Calculated properties

splitting of Ir(CO)3* into co-products Ir(CO)2* and CO* on the (211) face of iridium; r2SCAN+rVV10//rev-vdW-DF2 (remark: this method puts whole depositions too far uphill); reaction energy (each species adsorbed separately) -0.73 eV
Al(111) bearing 0.9 terrace Br per nm², etch step *Al + *Br → AlBr(g) (the Al is an adatom, and takes Br from the terrace), 1.10 nm² cell; rev-vdW-DF2//r2SCAN+rVV10 (remark: not checked against measurements); reaction energy (to the separated products) 1.02 eV; reaction energy (to the adsorbed products, before desorption) -0.22 eV; desorption energy of the gaseous product 1.24 eV; reaction energy (to the adsorbed product in its lowest form found) -0.40 eV; desorption energy of the gaseous product (from its lowest adsorbed form found) 1.42 eV
reaction Ti(cyclo[CCHCHCHCH])(N(CH3)2)3* → Ti(N(CH3)2)3* + cyclo[CCHCHCHCH]* on Al-terminated γ-TiAl(110); r2SCAN+rVV10//rev-vdW-DF2 (remark: this method puts whole depositions too far uphill; the slab's lower magnetic state isn't used); reaction energy (each species adsorbed separately) -0.64 eV
reaction BC* → B* + C* on Si-terminated C54-TiSi2(111); optB88-vdW//rev-vdW-DF2 (remark: not checked against measurements; the surface itself rearranges); reaction energy (each species adsorbed separately) 0.32 eV
amorphous SiBCN containing 8 atomic percent hydrogen (modeled as Si28B24N54C8H10), reaction Si-C + H2 → Si-H + H-C of one molecule with one Si-C bond, at one 1.9 Å bond picked as typical, with the attacked Si bonded to 3 N and 1 C, and the leaving C to 2 B and 2 Si at angles of 99°, 107° and 119° to the bond; PBE0-D3(BJ) on r2SCAN+rVV10 geometries (remark: the same calculation in r2SCAN+rVV10 missed its lab check on reaction energies; the glass is a bond-switching model; this glass's gap and easiest reactions may be those of defects); reaction energy (from the free gas and the empty glass, negative if favourable) 0.60 eV
reaction MoCp(CO)(NO)* → MoCp(CO)* + NO* on Mo(111); optB88-vdW//rev-vdW-DF2 (remark: this method puts whole depositions too far uphill); reaction energy (each species adsorbed separately) 0.06 eV
reaction Ru(Cp)* → Ru(cyclo[CCHCHCHCH])* + H* on Ru(10-11); rev-vdW-DF2 (remark: this method puts whole depositions too far uphill); reaction energy (each species adsorbed separately) -0.16 eV
reaction SiH2F(a) → SiH2(a) + F(a) on δ-Ni2Si(100), Ni termination, b < a < c axis convention; optB88-vdW//rev-vdW-DF2 (remark: not checked against measurements); reaction energy (each species adsorbed separately) 0.87 eV
phosphosilicate glass (PSG) with P:Si = 1:8 (Si32P4O74 model), reaction P-O + HF → P-F + H-O of one molecule with one P-O bond, at one 1.57 Å bond picked as typical, with the attacked P bonded to 4 O, and the leaving O to 1 P and 1 Si at an angle of 132° to the bond; PBE0-D3(BJ) on r2SCAN+rVV10 geometries (remark: the same calculation in r2SCAN+rVV10 missed its lab check on reaction energies; the glass is a bond-switching model); reaction energy (from the free gas and the empty glass, negative if favourable) 0.02 eV
TiN (100), bare, reaction Hf(NMe2)4 → C8H23HfN4* + H* (by C-H scission, on the surface's metal atoms; Hf(NMe2)4 = tetrakis(dimethylamido)hafnium), 1.16 nm² cell; optB88-vdW//r2SCAN+rVV10 (remark: not checked against measurements); reaction energy (from the separated reactants to the adsorbed products) -2.57 eV
Si0.5Ge0.5(100)-(2×1), with one Cl on each dimer atom, reaction Cl* + GeH4 → H* + GeH3Cl, 1.22 nm² cell; optB88-vdW//r2SCAN+rVV10 (remark: not checked against measurements; one random arrangement of the alloy); reaction energy (from the separated reactants to the adsorbed products) 0.03 eV; reaction energy (from the separated reactants to the separated products) 0.11 eV; desorption energy of the gaseous product 0.08 eV
organosilicate glass (SiCOH) with two methyl groups to three Si (modelled as Si27C18O45H54), reaction Si-CH3 + NH3 → Si-NH2 + CH4 of one molecule with one Si-CH3 bond, at one 1.84 Å bond picked as typical, with the attacked Si bonded to 3 O and 1 C, and the leaving C to 3 H and 1 Si at angles of 109°, 110° and 113° to the bond; rev-vdW-DF2 on r2SCAN+rVV10 geometries (remark: the same calculation in r2SCAN+rVV10 missed its lab check on reaction energies; the glass is a bond-switching model); reaction energy (from the free gas and the empty glass, with the by-product removed to the gas, negative if favourable) -0.63 eV
CpTiCl3* + Al(CH3)2Cl* → CpTiCl2* + Al(CH3)2Cl2* on the Al-terminated Al3Ti(110) surface; rev-vdW-DF2 (remark: this method puts whole depositions too far uphill; an adsorbate has partly split); reaction energy (each species adsorbed separately) -1.00 eV
the reaction CH3C(CH)(CH3)NH2* → CH3C(C)(CH3)NH2* + H* on Ni(111); RPBE//rev-vdW-DF2 (remark: not checked against measurements); reaction energy (each species adsorbed separately) -0.22 eV
clean copper (110) surface, reaction MoO2Cl2 → MoO2Cl* + Cl* (dissociative adsorption), 1.08 nm² cell; RPBE//r2SCAN+rVV10 (remark: not checked against measurements; a structure isn't fully relaxed); reaction energy (from the separated reactants to the product, at the best site found) -0.63 eV
elementary step Ta(NH)Cl4(ad) → TaCl4(ad) + NH(ad) on ε-TaN(10-11) terminated by N atoms; r2SCAN+rVV10//rev-vdW-DF2 (remark: this method puts whole depositions too far uphill; a bond is so stretched that an adsorbate may be little more than its pieces); reaction energy (each species adsorbed separately) -0.65 eV
amorphous Si3N4 with 4.3 NH2 and 4.3 NH per nm², etch step (*N)2SiF2 + HF(g) → (*N)SiF3 + *NH (HF breaking the Si-N back bond; once the site has reacted with 1 HF), at the Si that starts bonded to F at 1.59, F at 1.61, N at 1.73 and N at 1.75 Å, whose 1.73 Å bond breaks, 1.16 nm² cell; HSE06-D3(BJ)//r2SCAN+rVV10 (remark: not checked against measurements; its edge-sharing tetrahedra may be unusually reactive; one patch of a glass that a learned potential made; one site of one small amorphous model; the surface is metastable, as it has a lower form); reaction energy (from the separated reactants to the product) -0.07 eV
bare W(110), reaction AlEt3 → C6H14Al* + H* (by C-H scission; AlEt3 = triethylaluminium) at a full inhibitor layer of (dimethylamino)trimethylsilane (bound by SiMe3(NMe2) → SiC5H14N* + ½ H2; 2.0 per nm²), 1.48 nm² cell; optB88-vdW//r2SCAN+rVV10 (remark: not checked against measurements); reaction energy (from the separated reactants to the adsorbed products) -0.84 eV
2×1-reconstructed Si(001) with unrebonded SB steps, otherwise H-terminated, reaction Br* + H* → HBr(g) (recombinative desorption) at two neighbouring atoms of a step's edge (Si-Br and Si-H), 4.73 nm² cell; RPBE//r2SCAN+rVV10 (remark: not checked against measurements; its electronic state is in doubt); reaction energy (to the separated products) 2.53 eV
*NH3 + *O → *NH2 + *OH on Rh(211); rev-vdW-DF2 (remark: not checked against measurements); reaction energy (each species adsorbed separately) -0.46 eV
hydroxylated α-cristobalite SiO2(101) with 4.9 single silanols per nm², reaction O-InMe2* + O3 → O-InMe(OOOMe)* (oxidant's insertion; following O-H* + InMe3 → O-InMe2* + CH4; the grafted In is bonded to one O and one OH of the surface), 1.63 nm² cell; RPBE//r2SCAN+rVV10 (remark: not checked against measurements); reaction energy (from the separated reactants to the product) -1.86 eV; reaction energy (from the separated reactants to the product, at the best site found) -2.14 eV
OH-terminated amorphous TiO2 (4.1 OH nm⁻²), reaction [C2H5O]* + MoO2Cl2 → Cl* + [C2H5O]MoO2Cl at a full inhibitor layer of ethanol (bound by EtOH + OH* → C2H5O* + H2O; 4.1 per nm²), 1.46 nm² cell; HSE06-D3(BJ)//r2SCAN+rVV10 (remark: not checked against measurements; one patch of a glass that a learned potential made); reaction energy (from the separated reactants to the separated products) 0.02 eV
SiBrI* → SiI* + Br* on the Si-terminated tetragonal MoSi2(112) surface; optB88-vdW//rev-vdW-DF2 (remark: not checked against measurements; the surface itself rearranges); reaction energy (each species adsorbed separately) -0.24 eV
OH-terminated amorphous Al2O3 (7.2 OH nm⁻²), reaction O-H* + AlMe3 → O-AlMe2* + CH4 (AlMe3 = trimethylaluminium) at a full inhibitor layer of acetic acid (bound by AcOH + OH* → C2H3O2* + H2O; 5.4 per nm²), 1.11 nm² cell; r2SCAN+rVV10 (remark: not checked against measurements; one patch of a glass that a learned potential made; the reference layer relaxed to a lower form; the slab has a lower form); reaction energy (from the separated reactants to the adsorbed products) -0.52 eV; reaction energy (from the separated reactants to the separated products) -1.99 eV
the reaction CH4* → CH3* + H* on Al-terminated θ-CuAl2(001); RPBE//rev-vdW-DF2 (remark: not checked against measurements); reaction energy (each species adsorbed separately) 0.35 eV
SiH2N(C(CH3)(NCH(CH3)2))(CH(CH3)2)* → iPr-amd* + SiH2* on the Si-terminated NiSi2(111) surface, iPr-amd: N,N'-diisopropylacetamidinate; rev-vdW-DF2 (remark: not checked against measurements); reaction energy (each species adsorbed separately) 0.05 eV
reaction Rh(C2H4)2(Cp)* → Rh(cyclo[CCHCHCHCH])(C2H4)2* + H* on Si-terminated MnP-type RhSi(011) (axes b < a < c); r2SCAN+rVV10//rev-vdW-DF2 (remark: this method puts whole depositions too far uphill); reaction energy (each species adsorbed separately) -1.13 eV
elementary step CH3Cl* → CH3* + Cl* on the Ru/Si-terminated (110) surface of RuSi in the CsCl structure type; rev-vdW-DF2 (remark: not checked against measurements); reaction energy (each species adsorbed separately) -0.51 eV
the reaction CH2CCH* → CHCCH* + H* on Si-terminated IrSi(011) (axes b < a < c); optB88-vdW//rev-vdW-DF2 (remark: not checked against measurements); reaction energy (each species adsorbed separately) 0.28 eV
cleavage of hydrogen from surface-bound SiH2, with SiH and H both staying adsorbed, on TaSi2(10-12) terminated by silicon; r2SCAN+rVV10//rev-vdW-DF2 (remark: not checked against measurements); reaction energy (each species adsorbed separately) -0.29 eV
InF3 (01-12), ligand transfer F* + AlCl(CH3)2 → Cl* + AlF(CH3)2, which hands Cl to a top In atom (originally bonded to 6 F), 1.17 nm² cell; RPBE//r2SCAN+rVV10 (remark: not checked against measurements; other bonds change too); reaction energy (from the separated reactants to the separated products) -0.07 eV; reaction energy (from the separated reactants to the adsorbed products, before desorption) -1.54 eV; desorption energy of the gaseous product 1.47 eV
reaction acac* → CH3C(O)CHC(CH2)O* + H* on Ni/Si-terminated NiSi(010) (axes b < a < c), acac: acetylacetonate; rev-vdW-DF2 (remark: not checked against measurements); reaction energy (each species adsorbed separately) 0.00 eV